Calculated properties

* orthorhombic In4P2BiSb in Pmm2, under uniaxial strain of -1.5% in the [100] direction: r2SCAN maximum first-shell Bi–neighbour separation r_max 2.855 Å, mean transverse normal strain 0.400 %
* triclinic CuMnO2 in P-1, +1% (001) biaxial strain: SCAN magnetic moment per atom 0.00 μB per atom